Computed values

formula & functional & remark & result \\
\hline
arsenic incorporated at one Si lattice site 0.4 Å beneath the TaSi$_{2}$(10-12) surface (Si-terminated) & rev-vdW-DF2 & this method missed its lab check on pure metals & ΔE$_{sub}$ (As from AsH$_{3}$(g) − 3/2 H$_{2}$(g), Si to Si(s)) -1.60 eV; energy of the impurity at this site relative to the same kind of site 4.2 Å deep (negative means more stable here) -1.23 eV \\
Sn-substituted tetragonal WSi$_{2}$(112) (Si-terminated, one Si → Sn, site depth 2.5 Å) & r2SCAN+rVV10 on rescaled rev-vdW-DF2 geometries & the same calculation in rev-vdW-DF2 missed its lab check on pure metals & substitution energy referenced to solid α-Sn and solid Si 2.44 eV; energy of the impurity at this site relative to the same kind of site 4.4 Å deep (negative means more stable here) 0.33 eV \\
Ge in place of one Mo atom 2.4 Å below the Si-terminated hexagonal MoSi2(10-11) surface & rev-vdW-DF2 & this method missed its lab check on pure metals; metastable, as a structure with a displaced host atom lies over 1 eV lower & formation energy of substitutional Ge on the Mo site (referenced to the elemental solids) 3.66 eV; energy of the impurity at this site relative to the same kind of site 4.6 Å deep (negative means more stable here) -0.85 eV \\
one Al solute atom at a top-plane substitutional site of the Ru(10-15) stepped surface & rev-vdW-DF2 & this method missed its lab check on pure metals & formation energy of substitutional Al on the Ru site (referenced to the elemental solids) -2.00 eV; energy of the impurity at this site relative to the same kind of site 3.9 Å deep (negative means more stable here) -1.29 eV \\